DFT results

We ran optB86b-vdW on MgZn2Se3 [P3m1] and found that its directional harmonic mean hole mass ⟨1/mh*⟩⁻¹ is 0.285 m₀.
We ran DFT (PBEsol) on Sn2Zn2S3Se [Cm] and found that its directional harmonic mean hole mass ⟨1/mh*⟩⁻¹ is 0.844 m₀, its arithmetic mean of the Voigt and Reuss shear moduli is 9.49 GPa, its Young's modulus E in the Hill approximation is 25.03 GPa, its νH is 0.319 and its polycrystalline P-wave velocity is 2.795 km s⁻¹.